Simulation summary

Q: What does MACE-MPA-0 (machine-learned potential) give for TaVCSi (R3m) (+2.25% biaxial strain in the (0001) plane, other dimensions held)?
A: The total energy per atom referenced to zero strain is 16.10 meV/atom and the mean in-plane stress (negative in compression) is 8.524 GPa.

Q: What does DFT-r2SCAN give for the barium strontium titanium oxide Ba₂SrTi₃O₉ (P4/mmm) (uniaxial strain ∥ [001]: -0.5%)?
A: The total energy per atom referenced to zero strain is 0.265 meV/atom and the uniaxial normal stress (compression negative) is -1.368 GPa.

Task: estimate the DFT (LDA) result for AuSn₄ intermetallic (Ccce) (+2.4% strain along [001], no Poisson relaxation) (remark: doubtful).
Answer: total energy per atom referenced to zero strain 4.706 meV/atom

Task: estimate the MACE-MPA-0 (machine-learned potential) result for the tin silicide SnSi₂ (Imm2) (+3.38% shear, axes [010] and [001]).
Answer: total energy per atom referenced to zero strain 3.446 meV/atom and shear stress 1.302 GPa

Task: estimate the PET-MAD-S 1.6+D3(BJ) (machine-learned potential) result for Sr2ZnTeO6 (C2/m) (+1.5% biaxial strain in the (001) plane, other dimensions held).
Answer: total energy per atom referenced to zero strain 5.557 meV/atom and mean in-plane stress (negative in compression) 4.585 GPa

Q: What does PET-MAD-S 1.6 (machine-learned potential) give for Al₄P₂AsSb (Pmm2) (+1.5% strain along [100], no Poisson relaxation)?
A: The total energy per atom referenced to zero strain is 1.946 meV/atom and the uniaxial normal stress (compression negative) is 1.780 GPa.

Task: estimate the DFT-r2SCAN result for half-Heusler LuNiBi (F-43m) (under biaxial strain of -1.5% in the (001) plane).
Answer: total energy per atom referenced to zero strain 6.920 meV/atom and mean in-plane stress (negative in compression) -3.286 GPa

Task: estimate the GFN1-xTB (tight binding) result for Ga5PAs4 (I-4) (+1.5% biaxial strain in the (001) plane).
Answer: total energy per atom referenced to zero strain 2.775 meV/atom and mean in-plane stress (negative in compression) 1.238 GPa

Task: estimate the EAM (force field) result for TaWMo intermetallic (Fmm2) (under biaxial strain of +3% in the (001) plane).
Answer: total energy per atom referenced to zero strain 35.62 meV/atom and mean in-plane stress (negative in compression) 10.92 GPa

Q: What does DFT-HSE06 give for the yttrium scandium indium nitride YSc₂InN₄ (P2/m) (+1.5% shear, axes [100] and [010]) (remark: doubtful: it includes the strain energy of another functional's geometry)?
A: The total energy per atom referenced to zero strain is 1.245 meV/atom.

Q: What does DFT-PBE give for Li₃VO₄ (lithium orthovanadate) (Pmn2₁) (uniaxial strain ∥ [010]: +1.6%)?
A: The total energy per atom referenced to zero strain is 0.637 meV/atom and the uniaxial normal stress (compression negative) is 1.391 GPa.

Q: What does PET-MAD-S 1.6 (machine-learned potential) give for Hf4CN3 (Cmmm) (+1% biaxial strain in the (001) plane, other dimensions held)?
A: The total energy per atom referenced to zero strain is 3.884 meV/atom and the mean in-plane stress (negative in compression) is 5.122 GPa.